Computed values

We ran PET-OMAD-S (machine-learned potential) on Hg₂MgSe₃ (#71) and found that its ΔH_f is -0.4 eV per atom. When Zn3BiPAs2 (P-6m2) is calculated with PBE+D3 (remark: doubtful: it includes the strain energy of another functional's geometry), the ΔH_f is 0.2 eV per atom.